Computed values

Task: estimate the the study of a defect in HSE06 (on r2SCAN's structures) result for F on the O site in Ca<sub>2</sub>VO<sub>4</sub>Br (space group Pbcm).
Answer: distance of the deepest charge transition level from the closer band edge, calculated with HSE06 2.06 eV and dopant donor level below the CBM (HSE06) 2.10 eV

Task: estimate the the study of a defect in HSE06 (with r2SCAN's lattice and size correction) result for interstitial Zn in monoclinic SrNb<sub>2</sub>O<sub>6</sub>.
Answer: distance of the deepest charge transition level from the closer band edge, calculated with HSE06 0.35 eV

Q: What does the study of a defect in HSE06 (with r2SCAN+rVV10's lattice and size correction) give for an As self-interstitial in SbAsSe<sub>3</sub> (space group Pnma)?
A: The distance of the deepest charge transition level from the closer band edge, calculated with HSE06 is 0.36 eV.

Task: estimate the the study of a defect in HSE06 (with r2SCAN's lattice and size correction) result for F on the O site in GaVO<sub>4</sub> (space group I-4).
Answer: distance of the deepest charge transition level from the closer band edge, calculated with HSE06 2.01 eV and dopant donor level below the CBM (HSE06) 2.01 eV

Q: What does a hydrogen-like model (on r2SCAN's band mass) give for La on the Zn site in alpha-BaZn<sub>2</sub>As<sub>2</sub> (space group Pnma) (remark: a hydrogen-like estimate)?
A: The distance of the deepest charge transition level from the closer band edge, calculated with HSE06 is 0.01 eV and the ionisation energy of the La donor (E<sub>CBM</sub> − E<sub>D</sub>) from HSE06 is 0.01 eV.

Task: estimate the the study of a defect in HSE06 (with r2SCAN+rVV10's lattice and size correction) result for interstitial Sc in V<sub>2</sub>O<sub>5</sub> (space group Pnma).
Answer: distance of the deepest charge transition level from the closer band edge, calculated with HSE06 1.54 eV

Task: estimate the a hydrogen-like model (on r2SCAN's band mass) result for interstitial As in rock-salt CdO (remark: a hydrogen-like estimate).
Answer: distance of the deepest charge transition level from the closer band edge, calculated with HSE06 0.17 eV

Q: What does a hydrogen-like model (on r2SCAN+rVV10's band mass) give for F on the O site in rhombohedral BiAlO<sub>3</sub> (space group R3c) (remark: a hydrogen-like estimate)?
A: The distance of the deepest charge transition level from the closer band edge, calculated with HSE06 is 0.00 eV and the dopant donor level below the CBM (HSE06) is 0.00 eV.

Task: estimate the the study of a defect in HSE06 (in r2SCAN's lattice) result for interstitial Fe in TiSn<sub>4</sub>O<sub>10</sub> (space group P-1).
Answer: distance of the deepest charge transition level from the closer band edge, calculated with HSE06 1.71 eV

Q: What does a hydrogen-like model (on r2SCAN's band mass) give for Sn on the Ga site in hexagonal GaN (remark: a hydrogen-like estimate)?
A: The distance of the deepest charge transition level from the closer band edge, calculated with HSE06 is 0.03 eV and the dopant donor level below the CBM (HSE06) is 0.03 eV.

Task: estimate the the study of a defect in HSE06 (with r2SCAN's lattice and size correction) result for Sb on Mg's site in Mg2GeO4 (space group Pnma).
Answer: distance of the deepest charge transition level from the closer band edge, calculated with HSE06 2.46 eV

Q: What does the study of a defect in HSE06 (with r2SCAN's lattice and size correction) give for Hf on the Ba site in Ba<sub>2</sub>Ti<sub>3</sub>O<sub>8</sub> (space group C2/m)?
A: The distance of the deepest charge transition level from the closer band edge, calculated with HSE06 is 1.00 eV.